With BEEF-vdW, we obtain for the (100) surface of Fe2NiGa in I4/mmm (5.2 Å film) a density of states N(E) averaged over approximately EF ± 0.2 eV of 0.976 states/eV per atom, an electron spin polarization in an energy window around EF of -66.52 % and a maximum atom-resolved spin moment of 2.639 μ_B.